Simulation summary

DFT-r2SCAN predicts that AlAgMgY (F4̄3m, #216) has an absorption cross section per particle volume (C_abs/V) for a small sphere immersed in water, 400 to 700 nm of 15 μm²/μm³ and an absorption cross section per particle volume (C_abs/V) for a small sphere immersed in water, 700 to 1350 nm of 6.5 μm²/μm³. DFT-r2SCAN gives Al₂AuHf₂ (C2/m, #12) an absorption cross section per particle volume (C_abs/V) for a small sphere immersed in water, 400 to 700 nm of 18 μm²/μm³ and an absorption cross section per particle volume (C_abs/V) for a small sphere immersed in water, 700 to 1350 nm of 5.5 μm²/μm³. DFT-r2SCAN predicts that Ga₄AgIrSc₂ (Amm2, #38) has an absorption cross section per particle volume (C_abs/V) for a small sphere immersed in water, 400 to 700 nm of 14 μm²/μm³ and an absorption cross section per particle volume (C_abs/V) for a small sphere immersed in water, 700 to 1350 nm of 5.3 μm²/μm³. DFT-r2SCAN gives GaZr₂Hf (P4/mmm, #123) an absorption cross section per particle volume (C_abs/V) for a small sphere immersed in water, 400 to 700 nm of 14 μm²/μm³ and an absorption cross section per particle volume (C_abs/V) for a small sphere immersed in water, 700 to 1350 nm of 4.0 μm²/μm³. DFT-r2SCAN predicts that Sc3Mo2Si3 (P63/mcm) has an absorption cross section per particle volume (C_abs/V) for a small sphere immersed in water, 400 to 700 nm of 14 μm²/μm³ and an absorption cross section per particle volume (C_abs/V) for a small sphere immersed in water, 700 to 1350 nm of 4.0 μm²/μm³. DFT-r2SCAN gives RhPd2Al2 (Cmmm) an absorption cross section per particle volume (C_abs/V) for a small sphere immersed in water, 400 to 700 nm of 22 μm²/μm³ and an absorption cross section per particle volume (C_abs/V) for a small sphere immersed in water, 700 to 1350 nm of 6.2 μm²/μm³. DFT-r2SCAN gives AgSr (Pnma, #62) an absorption cross section per particle volume (C_abs/V) for a small sphere immersed in water, 400 to 700 nm of 42 μm²/μm³ and an absorption cross section per particle volume (C_abs/V) for a small sphere immersed in water, 700 to 1350 nm of 6.8 μm²/μm³. DFT-r2SCAN predicts that CuPdZr (I4mm, #107) has an absorption cross section per particle volume (C_abs/V) for a small sphere immersed in water, 400 to 700 nm of 11 μm²/μm³ and an absorption cross section per particle volume (C_abs/V) for a small sphere immersed in water, 700 to 1350 nm of 5.8 μm²/μm³. DFT-r2SCAN gives Al₃Rh₂Y₂ (C2/m, #12) an absorption cross section per particle volume (C_abs/V) for a small sphere immersed in water, 400 to 700 nm of 20 μm²/μm³ and an absorption cross section per particle volume (C_abs/V) for a small sphere immersed in water, 700 to 1350 nm of 5.9 μm²/μm³. DFT-r2SCAN gives Ca4Mg3Cu2 (C2/m) an absorption cross section per particle volume (C_abs/V) for a small sphere immersed in water, 400 to 700 nm of 43 μm²/μm³ and an absorption cross section per particle volume (C_abs/V) for a small sphere immersed in water, 700 to 1350 nm of 4.0 μm²/μm³. DFT-r2SCAN predicts that YRh2 (P63/mmc) has an absorption cross section per particle volume (C_abs/V) for a small sphere immersed in water, 400 to 700 nm of 11 μm²/μm³ and an absorption cross section per particle volume (C_abs/V) for a small sphere immersed in water, 700 to 1350 nm of 3.7 μm²/μm³. DFT-r2SCAN predicts that Zn₅MoHf₆ (Cmmm, #65) has an absorption cross section per particle volume (C_abs/V) for a small sphere immersed in water, 400 to 700 nm of 11 μm²/μm³ and an absorption cross section per particle volume (C_abs/V) for a small sphere immersed in water, 700 to 1350 nm of 3.7 μm²/μm³. DFT-r2SCAN gives PdIrLa₂Si₄ (Amm2, #38) an absorption cross section per particle volume (C_abs/V) for a small sphere immersed in water, 400 to 700 nm of 18 μm²/μm³ and an absorption cross section per particle volume (C_abs/V) for a small sphere immersed in water, 700 to 1350 nm of 7.3 μm²/μm³. DFT-r2SCAN gives NiIrIn2 (P4/mmm) an absorption cross section per particle volume (C_abs/V) for a small sphere immersed in water, 400 to 700 nm of 19 μm²/μm³ and an absorption cross section per particle volume (C_abs/V) for a small sphere immersed in water, 700 to 1350 nm of 7.0 μm²/μm³. r2SCAN+rVV10 gives MnCuTe₂ (P4̄m2, #115) an absorption cross section per particle volume (C_abs/V) for a small sphere immersed in water, 400 to 700 nm of 11 μm²/μm³ and an absorption cross section per particle volume (C_abs/V) for a small sphere immersed in water, 700 to 1350 nm of 24 μm²/μm³. DFT-r2SCAN gives ZrSc (Cmcm, #63) an absorption cross section per particle volume (C_abs/V) for a small sphere immersed in water, 400 to 700 nm of 12 μm²/μm³ and an absorption cross section per particle volume (C_abs/V) for a small sphere immersed in water, 700 to 1350 nm of 4.6 μm²/μm³. DFT-r2SCAN gives Ga₅IrRu₄ (P4/mmm, #123) an absorption cross section per particle volume (C_abs/V) for a small sphere immersed in water, 400 to 700 nm of 18 μm²/μm³ and an absorption cross section per particle volume (C_abs/V) for a small sphere immersed in water, 700 to 1350 nm of 10 μm²/μm³. DFT-r2SCAN gives Nb3Mo3B4 (Amm2) an absorption cross section per particle volume (C_abs/V) for a small sphere immersed in water, 400 to 700 nm of 10 μm²/μm³ and an absorption cross section per particle volume (C_abs/V) for a small sphere immersed in water, 700 to 1350 nm of 4.3 μm²/μm³. DFT-r2SCAN gives NiV₃ (Pm3̄n, #223) an absorption cross section per particle volume (C_abs/V) for a small sphere immersed in water, 400 to 700 nm of 11 μm²/μm³ and an absorption cross section per particle volume (C_abs/V) for a small sphere immersed in water, 700 to 1350 nm of 2.6 μm²/μm³. DFT-r2SCAN predicts that Fe2CoGa (F-43m) has an absorption cross section per particle volume (C_abs/V) for a small sphere immersed in water, 400 to 700 nm of 16 μm²/μm³ and an absorption cross section per particle volume (C_abs/V) for a small sphere immersed in water, 700 to 1350 nm of 6.2 μm²/μm³. DFT-r2SCAN predicts that Ba2Mg6ZnIn (R-3m) has an absorption cross section per particle volume (C_abs/V) for a small sphere immersed in water, 400 to 700 nm of 17 μm²/μm³ and an absorption cross section per particle volume (C_abs/V) for a small sphere immersed in water, 700 to 1350 nm of 4.2 μm²/μm³. DFT-r2SCAN gives Al₄Rh₅Ni (P4/mmm, #123) an absorption cross section per particle volume (C_abs/V) for a small sphere immersed in water, 400 to 700 nm of 15 μm²/μm³ and an absorption cross section per particle volume (C_abs/V) for a small sphere immersed in water, 700 to 1350 nm of 4.5 μm²/μm³. r2SCAN+rVV10 predicts that Ta₂ScS₆ (C2/m, #12) has an absorption cross section per particle volume (C_abs/V) for a small sphere immersed in water, 400 to 700 nm of 13 μm²/μm³ and an absorption cross section per particle volume (C_abs/V) for a small sphere immersed in water, 700 to 1350 nm of 5.4 μm²/μm³. DFT-r2SCAN predicts that PtMnSc₂C (P4/mmm, #123) has an absorption cross section per particle volume (C_abs/V) for a small sphere immersed in water, 400 to 700 nm of 19 μm²/μm³ and an absorption cross section per particle volume (C_abs/V) for a small sphere immersed in water, 700 to 1350 nm of 7.8 μm²/μm³. r2SCAN+rVV10 gives BiY₆Sb₂Te₃ (C2/m, #12) an absorption cross section per particle volume (C_abs/V) for a small sphere immersed in water, 400 to 700 nm of 11 μm²/μm³ and an absorption cross section per particle volume (C_abs/V) for a small sphere immersed in water, 700 to 1350 nm of 17 μm²/μm³. DFT-r2SCAN predicts that SnP₂ (Pa3̄, #205) has an absorption cross section per particle volume (C_abs/V) for a small sphere immersed in water, 400 to 700 nm of 8.5 μm²/μm³ and an absorption cross section per particle volume (C_abs/V) for a small sphere immersed in water, 700 to 1350 nm of 4.5 μm²/μm³. r2SCAN+rVV10 gives Ru2TeSe3 (Pm) an absorption cross section per particle volume (C_abs/V) for a small sphere immersed in water, 400 to 700 nm of 11 μm²/μm³ and an absorption cross section per particle volume (C_abs/V) for a small sphere immersed in water, 700 to 1350 nm of 3.3 μm²/μm³. DFT-r2SCAN predicts that ZnY₆S₄ (Cmcm, #63) has an absorption cross section per particle volume (C_abs/V) for a small sphere immersed in water, 400 to 700 nm of 34 μm²/μm³ and an absorption cross section per particle volume (C_abs/V) for a small sphere immersed in water, 700 to 1350 nm of 7.3 μm²/μm³. r2SCAN+rVV10 predicts that Bi₄Zn₂Ba₃ (C2/m, #12) has an absorption cross section per particle volume (C_abs/V) for a small sphere immersed in water, 400 to 700 nm of 12 μm²/μm³ and an absorption cross section per particle volume (C_abs/V) for a small sphere immersed in water, 700 to 1350 nm of 5.6 μm²/μm³. DFT-r2SCAN gives Fe₆CrGe (P4/mmm, #123) an absorption cross section per particle volume (C_abs/V) for a small sphere immersed in water, 400 to 700 nm of 13 μm²/μm³ and an absorption cross section per particle volume (C_abs/V) for a small sphere immersed in water, 700 to 1350 nm of 3.9 μm²/μm³. DFT-r2SCAN predicts that Co2IrAl4 (R-3m) has an absorption cross section per particle volume (C_abs/V) for a small sphere immersed in water, 400 to 700 nm of 21 μm²/μm³ and an absorption cross section per particle volume (C_abs/V) for a small sphere immersed in water, 700 to 1350 nm of 6.8 μm²/μm³. DFT-r2SCAN predicts that IrNdSi (P2₁3, #198) has an absorption cross section per particle volume (C_abs/V) for a small sphere immersed in water, 400 to 700 nm of 15 μm²/μm³ and an absorption cross section per particle volume (C_abs/V) for a small sphere immersed in water, 700 to 1350 nm of 4.1 μm²/μm³.